{"compound": "aqueous-phase H2O2 oxidation of the Si(SiH3)(OH)2-SiH3 cluster model of Si at its Si-Si bond", "system": "1 mol/L etchant, direct one-step oxidation, no extra explicit H2O", "method": "PBE0-D3(BJ)/SMD//B3LYP-D4", "remark": "this method missed its lab check; the change with temperature is unreliable", "log10 of the per-bond transition state theory rate in s⁻¹ at 80 °C in 1 M etchant": -5.1}
{"compound": "zinc blende AlN with In on 8.33% of the cation sites and Lu on 8.33% of the cation sites", "system": "stress-free, one quasi-random Al40In4Lu4N48 cell", "method": "DFT-LDA", "remark": "not checked against measurements", "a-axis lattice constant [Å]": 4.447}
{"compound": "wurtzite ZnO(10-10) fluorinated to 11.9 F/nm²", "system": "O atom (bonded to H and C; donating an H bond to O) of intact adsorbed acetic acid, adsorption density 0.75 nm⁻²", "method": "HSE06 ΔSCF on r2SCAN+rVV10 geometries", "remark": "its lab check passed, but had no case like this; the surface is metastable, as it has a lower form", "O 1s core-level binding energy (CLBE, from the surface's pre-adsorption vacuum level, aligned to one measured peak) [eV]": 539.49, "O 1s binding energy shift relative to the substrate peak [eV]": 2.24}
{"compound": "InAlP2", "space_group": "P-4m2, #115", "system": "Mg_In, each chemical potential set to the energy per atom of the pure element", "method": "r2SCAN with HSE06 band edges", "remark": "not checked against measurements", "formation energy with the Fermi level at midgap [eV]": -0.35, "most stable charge state with the Fermi level at midgap [e]": -1}
{"compound": "Ni(EtCp)2 adsorbed on Ni/Si-terminated NiSi(111) precovered with 5.2 Cl per nm²", "system": "slab cell with a surface area of 1.54 nm²", "method": "r2SCAN+rVV10//rev-vdW-DF2", "remark": "the same calculation in rev-vdW-DF2 missed its lab check on clean surfaces; the layer rearranges into a higher form than its reference, and a lower one may exist; the search may have missed a lower arrangement of the layer", "adsorption energy ΔE_ads (exothermic negative) [eV]": -1.16, "change in E_ads with respect to the pristine surface (positive = less strongly bound) [eV]": 0.86}
{"compound": "rearranged form of amorphous SiO2 with F", "system": "one impact of a neutral 25 eV H atom, incident along the normal, on a line that passes 0.56 Å from F 1.4 Å below the top and 0.92 Å from Si 2.3 Å below the top, slab at 0 K, depths below the host's highest atom, negative above it", "method": "r2SCAN molecular dynamics", "remark": "one trajectory, not a mean; a learned potential made the glass", "change in potential energy ΔU at t = 0.1 fs [eV]": -0.02, "change in potential energy ΔU at t = 1 fs [eV]": 0.03, "change in potential energy ΔU at t = 2 fs [eV]": 0.46, "change in potential energy ΔU at t = 2.9 fs [eV]": 2.48, "change in potential energy ΔU at t = 3.9 fs [eV]": 9.61, "change in potential energy ΔU at t = 5.1 fs [eV]": 7.57}
{"compound": "the reaction Al(CH3)3* → Al(CH3)2* + CH3* on Al-terminated θ-CuAl2(001) precovered with 2.2 dmap per nm²", "system": "1.83 nm² cell, dmap: 1-dimethylamino-2-propoxide", "method": "harmonic transition-state theory on optB88-vdW//rev-vdW-DF2", "remark": "the same calculation in rev-vdW-DF2 missed its lab check on clean surfaces' barriers; the surface itself rearranges; the layer rearranges into a higher form than its reference, and a lower one may exist; getting through the layer probably has a higher barrier", "log10 of the reverse rate constant in s⁻¹ at 300 °C, per site at unit coverages": 6.2}
{"compound": "wurtzite GaN", "space_group": "P63mc", "system": "Mn on Ga's site next to O on N's site, charge 0, spin 5/2, about Cs symmetry", "method": "r2SCAN on HSE06 geometries", "N↑ − N↓ summed over all Ga atoms [electrons]": 0.11, "N↑ − N↓ summed over all Mn atoms [electrons]": 4.50, "N↑ − N↓ summed over all N atoms [electrons]": 0.31, "N↑ − N↓ summed over all O atoms [electrons]": 0.07}